DFT results

formula; system; theory; remark; result
baddeleyite (ZrO₂); complex formed by substitutional Hf on the Zr site and substitutional Cl on the O site, charge 0, spin 1/2, on the O site with 3 Zr at a mean 2.09 Å, about C1 symmetry, nucleus: Cl with 1 Hf at 2.42 Å, 2 Zr at 2.44 to 2.59 Å and 3 O at 2.65 to 2.70 Å, part of the defect, 2.44 Å from the atom with the most spin; PBEsol on HSE06 geometries; the sign means little, as η is near 1; eQV_zz/h for ³⁵Cl 10.2 MHz
4H-SiC; complex formed by substitutional vanadium on the Si site and substitutional Cl on the C site, 4H polytype, charge +1, spin 3/2, on the quasi-cubic site of C and the quasi-cubic site of Si, about Cs symmetry, nucleus: Cl with 3 Si at 2.24 to 2.55 Å and 1 V at 2.35 Å, part of the defect, 2.35 Å from the atom with the most spin; HSE06; -; "eQV_zz/h for ³⁵Cl 15.6 MHz; η 0.63; spin density integrated over the atom's Voronoi cell 0.055 electrons; local s-channel spin population (PAW-sphere projection) 0.007 electrons; site-projected net spin of p character (PAW sphere) -0.006 electrons; d-projected spin magnetization within the atom's PAW sphere 0.015 electrons"